Simulation summary

Within HSE, Fe2SiO4 (iron(II) orthosilicate) (space group I-42d) is found to have a calculated E_g of 2.80 eV.